First-principles data

With r2SCAN+rVV10, we obtain for monoclinic Hf0.5Zr0.5O2, space group P21/c (clamped to the polar phase's (111) plane at 0% biaxial strain, in its own lowest orientation, one quasi-random Hf16Zr16O64 cell) (remark: the monoclinic phase is strongly distorted) a CN_eff(Hf) of 6.3, a mean bond length at Hf sites of 2.118 Å, a CN_eff(Zr) of 6.2, a mean bond length at Zr sites of 2.129 Å, a CN_eff(O) of 3.2 and a mean bond length at O sites of 2.127 Å.
Calculations on HfO2 in the antipolar orthorhombic phase, space group Pbca (No. 61) (clamped to the polar phase's (111) plane at -1% biaxial strain, in its own lowest orientation) with r2SCAN+rVV10 yield a CN_eff(Hf) of 6.9, a mean bond length at Hf sites of 2.128 Å, a CN_eff(O) of 3.5 and a mean bond length at O sites of 2.126 Å.